Formula  Case  Theory  Remark  Result
loss of one F atom from adsorbed CF<sub>3</sub>C(O)CC(CF<sub>3</sub>)O to the Ir(211) surface, leaving CF<sub>2</sub>C(O)CC(CF<sub>3</sub>)O* and F*  -  harmonic transition-state theory on rev-vdW-DF2  this method missed its lab check on barriers  200 °C forward rate constant, log10(k/s⁻¹) 4.1; 300 °C forward rate constant, log10(k/s⁻¹) 5.6; 400 °C forward rate constant, log10(k/s⁻¹) 6.8; log10 of the backward rate constant in site⁻¹ s⁻¹ at 300 °C and unit coverages 1.6
dissociation of adsorbed CO into adsorbed C and O atoms on Ru(0001) with 5.9 preadsorbed CO per nm²  1.02 nm² cell  rev-vdW-DF2  this method missed its lab check on clean surfaces' barriers  E<sub>TS</sub> − E<sub>IS</sub>, with the adsorbed reactant as initial state 2.02 eV; reverse barrier height, E<sub>b</sub>,rev, from products at infinite separation on the surface 2.11 eV; TS energy shift, covered minus clean surface, gas-referenced 0.12 eV